Formula; Case; Theory; Remark; Result
O adlayer on the Si-terminated NiSi2(111) surface; slab cell with a surface area of 1.15 nm²; rev-vdW-DF2; lies above a mixture of thinner and denser layers in rev-vdW-DF2; "Φ at 2.6 adsorbates per nm² 5.40 eV; average net Bader charge on each adsorbate at 2.6 nm^-2 -1.43 e"
initially bare Pt(111), after adsorbing 7.5 Br per nm²; 0.80 nm² cell; rev-vdW-DF2//r²SCAN+rVV10; "a rebuilt layer, which a real surface needn't reach; r2SCAN+rVV10 missed its lab check on level shifts; r2SCAN+rVV10's magnetism here may be an artefact"; "vacuum level relative to the Fermi level 5.52 eV; work function change relative to the unmodified surface -0.41 eV"
adsorbed NO on Si-terminated PtSi(011), with lattice axes ordered b < a < c; slab cell with a surface area of 1.58 nm²; rev-vdW-DF2; the surface itself rearranges; "Φ at 5.7 adsorbates per nm² 6.40 eV; average net Bader charge on each adsorbate at 5.7 nm^-2 -1.73 e; Φ at 6.3 adsorbates per nm² 6.51 eV; average net Bader charge on each adsorbate at 6.3 nm^-2 -1.66 e"
pseudomorphic Ni film on Pt(111); 3-monolayer film; r²SCAN+rVV10; the slab's magnetism may be an artefact; "vacuum level relative to the Fermi level 4.30 eV; nearest-neighbor distance from the first layer to substrate Pt 2.58 Å; first-layer Bader charge per atom 0.26 e; magnitude of the topmost atomic layer's Hirshfeld magnetic moment per atom (spin only) 0.98 μB; top-layer εd relative to EF -1.77 eV"
one Ir atom on suspended single-layer 1H-TaS2 containing one Ta vacancy; as-landed position, N_sheet = 47 with PBC; rev-vdW-DF2; -; work function of the atom-bearing side 5.84 eV
pseudomorphic Os film on Rh(100); 2-monolayer film; r²SCAN+rVV10; -; "vacuum level relative to the Fermi level 5.24 eV; nearest-neighbor distance from the first layer to substrate Rh 2.71 Å; first-layer Bader charge per atom 0.14 e; magnitude of the topmost atomic layer's Hirshfeld magnetic moment per atom (spin only) 0.00 μB; top-layer εd relative to EF -1.65 eV"
adsorbed NH on Si-terminated IrSi(011), with lattice axes ordered b < a < c; slab cell with a surface area of 1.57 nm²; rev-vdW-DF2; -; "Φ at 0.6 adsorbates per nm² 5.03 eV; average net Bader charge on each adsorbate at 0.6 nm^-2 -1.05 e"
pseudomorphic W film on Au(100); θ = 1 ML; r²SCAN+rVV10; a stack has a lower form in a 2×2 cell; "vacuum level relative to the Fermi level 5.40 eV; nearest-neighbor distance from the first layer to substrate Au 2.79 Å; first-layer Bader charge per atom 0.45 e; magnitude of the topmost atomic layer's Hirshfeld magnetic moment per atom (spin only) 0.00 μB; top-layer εd relative to EF -0.12 eV"